DFT results

- La2CoRuO8 [P-1]: r2SCAN+U shifted to the HSE06 gap calculated energy difference ΔE (absorption onset minus band gap) 0.03 eV, E_onset (direct absorption, α = 10/μm) 1.45 eV, direct absorption coefficient at 589 nm 31 per μm, ideal solar conversion efficiency of a 0.5 micron thick PV cell without phonon-assisted absorption 31.9 %
- Y3Rh3InSn2 [Amm2]: r2SCAN orbital-resolved DOS at E_F for Y 4d (eV⁻¹ per Y atom) 0.81, orbital-resolved DOS at E_F for Rh 4d (eV⁻¹ per Rh atom) 0.51, orbital-resolved DOS at E_F for In 5s (eV⁻¹ per In atom) 0.025, orbital-resolved DOS at E_F for In 5p (eV⁻¹ per In atom) 0.86, orbital-resolved DOS at E_F for Sn 5s (eV⁻¹ per Sn atom) 0.028, orbital-resolved DOS at E_F for Sn 5p (eV⁻¹ per Sn atom) 0.61
- CaYIr2Al [Imm2]: r2SCAN 4d orbital population per Y atom (occupied states) 2.0, normalized first moment of the occupied Y 4d projected density of states about E_F -2.58 eV, 5d orbital population per Ir atom (occupied states) 8.3, normalized first moment of the occupied Ir 5d projected density of states about E_F -2.52 eV, 3p orbital population per Al atom (occupied states) 2.2, normalized first moment of the occupied Al 3p projected density of states about E_F -3.25 eV
- cubic Au3F12Li4 [Im-3, No. 204]: r2SCAN formation energy from the elements -2.01 eV per atom